Relaxed structures from a DFT study of Al(Me-amd)I2 adsorbed on Al/Cu-terminated θ-CuAl2(101)

They can include metastable forms and reference structures, such as a clean host or a free molecule. Learned potentials proposed many of the starting structures, and made any amorphous part.

A slab (Al49C4Cu24H9I2N2), relaxed in rev-vdW-DF2 with the first 30 atoms held:
90
Lattice="12.0884 0 0 -3.0221 11.6434 0 0 0 25" pbc="T T F"
Al 3.979 2.763 6
Al 10.023 2.763 6
Al 0.957 6.644 6
Al 7.001 6.644 6
Al -2.065 10.525 6
Al 3.979 10.525 6
Cu 0 1.254 6.348
Cu 6.044 1.254 6.348
Cu 3.022 5.135 6.348
Cu 9.066 5.135 6.348
Cu 0 9.016 6.348
Cu 6.044 9.016 6.348
Al 0.957 3.626 6.696
Al 7.001 3.626 6.696
Al 3.979 7.507 6.696
Al 10.023 7.507 6.696
Al 0.957 11.388 6.696
Al 7.001 11.388 6.696
Al 2.065 1.235 7.896
Al 8.11 1.235 7.896
Al -0.957 5.116 7.896
Al 5.088 5.116 7.896
Al 2.065 8.997 7.896
Al 8.11 8.997 7.896
Cu 3.022 3.607 8.244
Cu 9.066 3.607 8.244
Cu 0 7.488 8.244
Cu 6.044 7.488 8.244
Cu 3.022 11.369 8.244
Cu 9.066 11.369 8.244
Al 5.073 2.079 8.6
Al 11.084 2.078 8.596
Al 2.042 5.952 8.597
Al 8.101 5.98 8.572
Al -0.974 9.841 8.59
Al 5.056 9.835 8.572
Al 6.997 3.609 9.729
Al 3.982 7.457 9.736
Al 7.021 11.306 9.693
Al 0.952 3.557 9.751
Al 10.046 7.445 9.754
Al 0.965 11.319 9.765
Cu 2.987 2.037 10.139
Cu -0.003 5.915 10.149
Cu 6.021 5.948 10.127
Cu 2.996 9.795 10.147
Cu 9.058 9.791 10.141
Cu 9.007 2.071 10.224
Al 0.962 0.476 10.511
Al 7 0.461 10.514
Al 3.973 4.405 10.494
Al 10.042 4.371 10.509
Al 0.966 8.235 10.503
Al 7.03 8.239 10.496
Al 4.979 2.01 11.617
Al 11.107 1.992 11.621
Al 8.076 5.872 11.598
Al 5.049 9.706 11.604
Al 2.045 5.872 11.688
Al -1.011 9.74 11.659
Cu 9.146 0.338 11.915
Cu 3.031 0.408 12.033
Cu 0.032 4.3 12.043
Cu 6.053 4.347 11.969
Cu 3.044 8.166 12.024
Cu 9.1 8.164 12.033
Al -1.344 6.388 12.328
Al 1.623 10.225 12.344
Al 7.728 10.23 12.344
Al 1.68 2.52 12.353
Al 7.546 2.458 12.351
Al 4.787 6.479 12.386
H 6.751 0.236 14.046
N 7.817 2.035 14.221
Al 6.469 4.593 14.284
H 8.415 -0.001 14.626
C 7.537 0.664 14.685
N 8.226 4.165 14.981
I 6.127 7.186 14.96
C 8.486 2.859 15.054
H 10.165 4.935 15.392
H 8.85 6.129 15.367
H 7.15 0.681 15.715
I 4.732 3.315 15.693
C 9.112 5.107 15.666
H 10.469 2.787 15.835
H 9.594 1.247 15.975
C 9.487 2.333 16.04
H 9.012 5.035 16.762
H 9.21 2.61 17.069

A slab (Al49C4Cu24H9I2N2), relaxed in rev-vdW-DF2 with the first 30 atoms held:
90
Lattice="12.0884 0 0 -3.0221 11.6434 0 0 0 25" pbc="T T F"
Al 3.979 2.763 6
Al 10.023 2.763 6
Al 0.957 6.644 6
Al 7.001 6.644 6
Al -2.065 10.525 6
Al 3.979 10.525 6
Cu 0 1.254 6.348
Cu 6.044 1.254 6.348
Cu 3.022 5.135 6.348
Cu 9.066 5.135 6.348
Cu 0 9.016 6.348
Cu 6.044 9.016 6.348
Al 0.957 3.626 6.696
Al 7.001 3.626 6.696
Al 3.979 7.507 6.696
Al 10.023 7.507 6.696
Al 0.957 11.388 6.696
Al 7.001 11.388 6.696
Al 2.065 1.235 7.896
Al 8.11 1.235 7.896
Al -0.957 5.116 7.896
Al 5.088 5.116 7.896
Al 2.065 8.997 7.896
Al 8.11 8.997 7.896
Cu 3.022 3.607 8.244
Cu 9.066 3.607 8.244
Cu 0 7.488 8.244
Cu 6.044 7.488 8.244
Cu 3.022 11.369 8.244
Cu 9.066 11.369 8.244
Al 5.066 2.086 8.576
Al 11.11 2.079 8.588
Al 2.034 5.949 8.583
Al 8.073 5.952 8.589
Al -0.969 9.853 8.589
Al 5.078 9.854 8.588
Al 7.026 3.544 9.717
Al 0.968 3.557 9.748
Al 3.945 7.477 9.705
Al 10.018 7.456 9.723
Al 0.972 11.351 9.74
Al 7.019 11.332 9.765
Cu 3.013 2.041 10.149
Cu 3.007 9.818 10.139
Cu 9.054 9.813 10.13
Cu 9.059 2.03 10.153
Cu -0.023 5.941 10.162
Cu 6.024 5.953 10.203
Al 0.963 0.5 10.505
Al 7.013 0.492 10.514
Al 10.07 4.35 10.513
Al 4.018 4.373 10.542
Al 0.939 8.295 10.466
Al 7.012 8.276 10.505
Al 2.071 5.89 11.554
Al 8.17 5.885 11.561
Al 5.051 1.977 11.655
Al 11.088 1.992 11.671
Al -1.017 9.768 11.66
Al 5.031 9.757 11.677
Cu 3.047 0.423 12.04
Cu 9.098 0.401 12.043
Cu 0.044 4.323 12.016
Cu 6.137 4.258 11.954
Cu 2.996 8.215 11.991
Cu 9.1 8.193 11.996
Al 1.658 2.51 12.328
Al 4.901 6.751 12.312
Al 1.652 10.274 12.341
Al 7.747 10.288 12.349
Al 7.73 2.474 12.364
Al -1.222 6.543 12.377
H 7.096 7.494 14.013
N 5.334 6.359 14.152
Al 2.653 7.589 14.256
H 7.386 5.825 14.547
C 6.689 6.678 14.628
N 3.206 5.808 14.84
I 0.038 7.588 14.885
C 4.524 5.64 14.957
H 1.31 4.945 15.093
H 2.654 3.82 15.36
C 2.318 4.856 15.513
H 4.812 3.644 15.647
H 6.66 7.036 15.669
C 5.085 4.668 15.952
H 6.175 4.717 16.008
I 3.726 9.185 15.97
H 2.257 5.057 16.596
H 4.66 4.836 16.952

A slab (Al49C4Cu24H9I2N2), relaxed in rev-vdW-DF2 with the first 30 atoms held:
90
Lattice="12.0884 0 0 -3.0221 11.6434 0 0 0 25" pbc="T T F"
Al 3.979 2.763 6
Al 10.023 2.763 6
Al 0.957 6.644 6
Al 7.001 6.644 6
Al -2.065 10.525 6
Al 3.979 10.525 6
Cu 0 1.254 6.348
Cu 6.044 1.254 6.348
Cu 3.022 5.135 6.348
Cu 9.066 5.135 6.348
Cu 0 9.016 6.348
Cu 6.044 9.016 6.348
Al 0.957 3.626 6.696
Al 7.001 3.626 6.696
Al 3.979 7.507 6.696
Al 10.023 7.507 6.696
Al 0.957 11.388 6.696
Al 7.001 11.388 6.696
Al 2.065 1.235 7.896
Al 8.11 1.235 7.896
Al -0.957 5.116 7.896
Al 5.088 5.116 7.896
Al 2.065 8.997 7.896
Al 8.11 8.997 7.896
Cu 3.022 3.607 8.244
Cu 9.066 3.607 8.244
Cu 0 7.488 8.244
Cu 6.044 7.488 8.244
Cu 3.022 11.369 8.244
Cu 9.066 11.369 8.244
Al 5.073 2.079 8.599
Al 11.083 2.078 8.596
Al 2.042 5.952 8.597
Al 8.101 5.98 8.572
Al -0.975 9.841 8.59
Al 5.056 9.835 8.572
Al 6.997 3.608 9.729
Al 3.982 7.457 9.736
Al 7.02 11.307 9.693
Al 0.952 3.557 9.751
Al 10.046 7.445 9.754
Al 0.965 11.319 9.765
Cu 2.986 2.037 10.139
Cu -0.003 5.915 10.15
Cu 6.021 5.948 10.127
Cu 2.996 9.795 10.147
Cu 9.058 9.791 10.141
Cu 9.007 2.071 10.225
Al 0.961 0.477 10.511
Al 7.001 0.46 10.512
Al 3.973 4.405 10.493
Al 10.042 4.371 10.509
Al 0.966 8.234 10.503
Al 7.031 8.239 10.496
Al 4.978 2.009 11.613
Al 11.107 1.993 11.623
Al 8.076 5.871 11.599
Al 5.05 9.706 11.603
Al 2.045 5.871 11.687
Al -1.012 9.739 11.658
Cu 9.146 0.339 11.916
Cu 3.03 0.408 12.032
Cu 0.033 4.3 12.043
Cu 6.054 4.346 11.968
Cu 3.045 8.165 12.025
Cu 9.1 8.164 12.033
Al -1.346 6.387 12.33
Al 1.62 10.223 12.343
Al 7.728 10.23 12.344
Al 1.681 2.521 12.353
Al 7.541 2.452 12.352
Al 4.787 6.477 12.386
H 6.722 0.223 14.021
N 7.796 2.014 14.221
Al 6.471 4.59 14.282
H 5.351 11.617 14.632
C 7.499 0.644 14.677
N 8.219 4.14 14.987
I 6.147 7.182 14.959
C 8.461 2.829 15.065
H 10.162 4.885 15.421
H 8.863 6.095 15.381
H 7.092 0.662 15.699
I 4.718 3.324 15.685
C 9.109 5.071 15.683
H 10.425 2.74 15.892
H 9.537 1.204 16.001
C 9.435 2.291 16.07
H 8.995 5 16.778
H 9.136 2.564 17.094

A slab (Al49C4Cu24H9I2N2), relaxed in rev-vdW-DF2 with the first 30 atoms held:
90
Lattice="12.0884 0 0 -3.0221 11.6434 0 0 0 25" pbc="T T F"
Al 3.979 2.763 6
Al 10.023 2.763 6
Al 0.957 6.644 6
Al 7.001 6.644 6
Al -2.065 10.525 6
Al 3.979 10.525 6
Cu 0 1.254 6.348
Cu 6.044 1.254 6.348
Cu 3.022 5.135 6.348
Cu 9.066 5.135 6.348
Cu 0 9.016 6.348
Cu 6.044 9.016 6.348
Al 0.957 3.626 6.696
Al 7.001 3.626 6.696
Al 3.979 7.507 6.696
Al 10.023 7.507 6.696
Al 0.957 11.388 6.696
Al 7.001 11.388 6.696
Al 2.065 1.235 7.896
Al 8.11 1.235 7.896
Al -0.957 5.116 7.896
Al 5.088 5.116 7.896
Al 2.065 8.997 7.896
Al 8.11 8.997 7.896
Cu 3.022 3.607 8.244
Cu 9.066 3.607 8.244
Cu 0 7.488 8.244
Cu 6.044 7.488 8.244
Cu 3.022 11.369 8.244
Cu 9.066 11.369 8.244
Al 5.041 2.078 8.595
Al 11.118 2.079 8.601
Al 2.057 5.98 8.573
Al 8.087 5.952 8.598
Al -0.988 9.835 8.572
Al 5.071 9.842 8.591
Al 0.953 3.61 9.731
Al 10.026 7.459 9.736
Al 0.977 11.306 9.691
Al 6.997 3.557 9.752
Al 4.002 7.446 9.753
Al 7.01 11.32 9.766
Cu 9.033 2.038 10.14
Cu -0.024 5.949 10.127
Cu 6.041 5.915 10.148
Cu 3.015 9.791 10.141
Cu 9.04 9.797 10.146
Cu 2.965 2.07 10.222
Al 0.955 0.465 10.517
Al 7.009 0.476 10.511
Al 3.997 4.371 10.51
Al 10.016 4.406 10.494
Al 0.986 8.241 10.495
Al 7.008 8.238 10.503
Al 5.064 1.992 11.619
Al 11.028 2.013 11.622
Al 2.031 5.872 11.598
Al -0.996 9.707 11.603
Al 8.087 5.874 11.687
Al 5.034 9.741 11.66
Cu 3.101 0.337 11.911
Cu 9.077 0.411 12.035
Cu 6.076 4.301 12.043
Cu 0.005 4.352 11.97
Cu 3.056 8.164 12.032
Cu 9.085 8.168 12.022
Al 1.514 2.476 12.346
Al 4.703 6.392 12.324
Al 1.685 10.229 12.344
Al 7.671 10.231 12.345
Al 7.725 2.521 12.352
Al -1.262 6.481 12.385
H 0.788 0.269 14.092
N 1.823 2.091 14.218
Al 0.423 4.607 14.284
H 2.473 0.07 14.624
C 1.585 0.719 14.703
C 2.499 2.934 15.027
N 2.198 4.231 14.968
I 0.034 7.199 14.957
H 4.122 5.052 15.349
H 2.775 6.211 15.344
C 3.07 5.197 15.638
H 1.229 0.739 15.744
H 4.516 2.914 15.716
I 10.816 3.307 15.72
H 3.686 1.354 15.904
C 3.555 2.437 15.97
H 2.988 5.121 16.735
H 3.322 2.714 17.01
